DFT results

Ca2SiB2O7 (P-421m), Li on Ca's site / r2SCAN with HSE06 band edges (remark: further charges may be stable) / transition level above valence band (0/-1): 2.01 eV / transition level below conduction band (0/-1): 5.71 eV
orthorhombic TiPd martensite (001), Pd termination above Ti / r²SCAN / moment within spheres of topmost atoms (Ti): 1.15 μB